At the DD-PBE0 level, a defect of charge +2 consisting of holes self-trapped as a peroxide in an amorphous oxide of indium, gallium and zinc in the atomic ratio 5:1:3 (localized within a few Å of a VBM O site, initially with d(O–Zn) = 1.90, 1.94, 1.95 Å and d(O–In) = 2.64 Å) (remark: a learned potential made the glass; not checked against measurements, and a related check on crystals missed; one site in one model) shows a transition level below conduction band (+2/0) of 1.41 eV and a transition level above valence band (+2/0) of 1.47 eV.

According to PBEsol ΔSCF on r2SCAN+rVV10 geometries, a surface O atom (bonded to Si, and to Al of the adsorbate; 0.3 Å below the adsorbate-free surface's top heavy atom) beside the adsorbed product of the step O-AlMe(OiPr)* + H2O → O-Al(OH)(OiPr)* + CH4 (earlier: AlMe2(OiPr) monomer binds at O-H and loses Me as CH4) on (101) face of alpha-cristobalite SiO₂ carrying 4.9 hydroxyls per square nanometre as single silanols (surface coverage 0.61 nm⁻²) (remark: its lab check passed, but had no case like this; the product may have lower forms) has a core-level O 1s binding energy (from the vacuum level of the adsorbate-free surface, calibrated to one measured line) of 536.95 eV and a core-level O 1s binding-energy shift (relative to the substrate's own line) of -0.99 eV.

At the r2SCAN meta-GGA level, an N dangling bond (backed by two Ga and one Al) near the interface of Si3N4 on the polar faces of Al0.25Ga0.75N (0.9 Å into the Al0.25Ga0.75N from interface 2, the N face, (000-1), of Al0.25Ga0.75N against Si3N4, total charge 0, reaction: N• + H2 → N-H + H) (remark: one path at one site in one model; the released atom ends up bonded, not free; not checked against measurements) shows a forward barrier of 0.25 eV, a reverse barrier of 0.83 eV and a reaction energy (final less initial state) of -0.58 eV.

At the RPBE on r2SCAN+rVV10 geometries level, one Ni atom on free-standing monolayer 1T-HfS2 with two S vacancies, one in each face and as close as they can be (remark: not checked against measurements) shows a barrier to pass through the sheet from where it lands of 1.42 eV.

According to RPBE//rev-vdW-DF2, the reaction Al(CH3)2BrCl* → Al(CH3)2Cl* + Br* on Al-terminated Al3Ti(110) (remark: this method puts whole depositions too far uphill; an adsorbate has partly split) has a reaction energy (each species adsorbed separately) of 0.26 eV.

At the r2SCAN-D4//PBE0-D3(BJ) level, the gas-phase reaction ZrCp2Cl2 + NH3 → ZrCpCl2(NH2) + CpH (remark: not checked against measurements; the barrier from the reactants' complex may be much higher) shows an activation enthalpy at 298 K (one step, from separated reactants) of 118.9 kJ/mol.

At the r2SCAN + a Boltzmann size-effect model level, hexagonal Ru₂B₃ in P6₃/mmc ((0001) surface orientation, in-plane transport direction orthogonal to [11-20], no grain boundaries, purely diffuse surface scattering) (remark: not checked against measurements; its bulk resistivity comes from a calculation that missed its lab check) shows a square-wire resistivity at 295 K (5 nm wide) of 28.9 μΩ cm, a square-wire resistivity at 295 K (10 nm wide) of 16.4 μΩ cm and a square-wire resistivity at 295 K (20 nm wide) of 10.1 μΩ cm.

According to B3LYP-D4/C-PCM, the fourth transition state in the aqueous cleavage of the Si-O bond of Si(OH)2F-OSi(OH)3 (a cluster model of SiO2) by NH3 (3 further explicit waters, etchant at 1 mol/L, associative path; at this point: Si-O breaks) has a Si-O distance (bond to the leaving group) of 2.440 Å and a magnitude of the imaginary frequency of 62 cm-1.